crystal & space group & system & method & remark & ΔE_f [eV atom⁻¹] & experiment \\
\hline
Li3TaNb2O9 & Cmmm & - & SevenNet-0 (machine-learned potential) & - & -2.45 & - \\
tetragonal vanadium dioxide & I4/m, no. 87 & - & DFT (PBEsol) & doubtful: it includes the strain energy of another functional's geometry & -2.38 & VO2 (II): formation enthalpy -721 kJ/mol, or -2.49 eV/atom (298 K) \\
tetragonal Nb3ZrO8 & I-42m, no. 121 & - & MACE-MPA-0 (machine-learned potential) & - & -2.69 & - \\
SrAl2ZrO6 & P4/mmm & - & MACE-MPA-0+D3(BJ) (machine-learned potential) & - & -3.16 & - \\
trigonal ZrSiC2 & P3m1, no. 156 & - & DFT (r2SCAN) & doubtful: it includes the strain energy of another functional's geometry & -0.16 & - \\
rhombohedral SnSi6Ge7 & R3, no. 146 & - & PET-OMat-S (machine-learned potential) & - & 0.04 & - \\
rhombohedral ordered Sn0.75Si0.25O2 & R-3, no. 148 & - & revPBE & doubtful: it includes the strain energy of another functional's geometry & -1.48 & - \\
rhombohedral ordered Al1.5Ga0.5O3 & R32, no. 155 & R32 atomic arrangement with 46% mixed pairs & MACE-MPA-0 (machine-learned potential) & - & -2.87 & - \\